Simulation summary

| Formula | Symmetry | Method | Mean interband ε2 from 800 to 2500 nm |
|---|---|---|---|
| In3IrY3Ge2 | P-62m | r2SCAN | 10 |
| Zn2AuAgCa | Imm2 | r2SCAN | 43 |
| GaNb2B | P63/mmc | r2SCAN | 28 |
| Al2Cu3PdHf2 | P-4m2 | r2SCAN | 26 |
| CaScNi2Al4 | Amm2 | r2SCAN | 30 |
| NbZrSi | P4/nmm | r2SCAN | 34 |
| Ru2LaGeP | I4mm | r2SCAN | 18 |
| ErB2C2 | P4/mbm | r2SCAN | 8.2 |
| SnInZr4 | P4/mcc | r2SCAN | 29 |
| CuLaSi | Immm | r2SCAN | 28 |
| AgMgSnSe4 | Imma | r2SCAN+rVV10 | 10 |
| Hf2Fe2Al | Cmmm | r2SCAN | 33 |